Compound	System	Functional	Remark	Relative electronic energy of the singlet (triplet = 0) [eV]
gaseous MoCl4(OiPr)⁻	triplet, anion of: tetrachloro(isopropoxo)molybdenum	PBE0-D3(BJ)//ωB97X-D3(BJ)	the singlet is spin-contaminated, so the true gap is probably about twice this	0.35
gaseous Ge(OEt)⁻	triplet, anion of: ethoxogermanium	r2SCAN-D4//ωB97X-D3(BJ)	the singlet is spin-contaminated, so the true gap is probably about twice this	0.18
gaseous Cu(OH)(dmap)⁺	triplet, cation of: (1-dimethylamino-2-propoxo)(hydroxo)copper	r2SCAN-D4//ωB97X-D3(BJ)	the singlet is spin-contaminated, so the true gap is probably about twice this; a ground state's spin is unsure; the ion is at best metastable	0.09
gaseous Mo(NtBu)Me⁻	triplet, anion of: (tert-butylimido)(methyl)molybdenum	r2SCAN-D4//ωB97X-D3(BJ)	the singlet is spin-contaminated, so the true gap is probably about twice this	0.11
gaseous VMe3	name: trimethylvanadium	B2GP-PLYP-D3(BJ)//ωB97X-D3(BJ)	the singlet is spin-contaminated, so the true gap is probably about twice this	0.41
gaseous Sn(acac)⁻	triplet, anion of: (acetylacetonato)tin	PBE0-D3(BJ)//ωB97X-D3(BJ)	the singlet is spin-contaminated, so the true gap is probably about twice this; a ground state's spin is unsure	0.04
gaseous TiO	name: titanium monoxide	r2SCAN-D4//ωB97X-D3(BJ)	the singlet is spin-contaminated, so the true gap is probably about twice this	0.48
gaseous Rh(MeCp)	name: (methylcyclopentadienyl)rhodium	B2GP-PLYP-D3(BJ)//ωB97X-D3(BJ)	the singlet is spin-contaminated, so the true gap is probably about twice this	0.25
gaseous MoMe5⁻	triplet, anion of: pentamethylmolybdenum	B2GP-PLYP-D3(BJ)//ωB97X-D3(BJ)	the singlet is spin-contaminated, so the true gap is probably about twice this	0.43
gaseous NiCl(NH2)	name: amidochloronickel	B2GP-PLYP-D3(BJ)//ωB97X-D3(BJ)	the singlet is spin-contaminated, so the true gap is probably about twice this	0.61
gaseous TiO(OH)⁻	triplet, anion of: hydroxooxotitanium	ωB97M-V//ωB97X-D3(BJ)	the singlet is spin-contaminated, so the true gap may differ much; a ground state's spin is unsure	0.00
gaseous OsBr3⁺	triplet, cation of: osmium tribromide	ωB97M-V//ωB97X-D3(BJ)	the singlet is spin-contaminated, so the true gap is probably about twice this	0.35